1. TaNbNi2Al4(010) surface (space group Cm, No. 8), 3.8 Å thin film: BEEF-vdW calculated band gap Eg 0.00 eV
2. Hf2RhAu3(110) surface (space group P4mm, No. 99), 4.9 Å thin film: r²SCAN E_surf 1.44 J/m2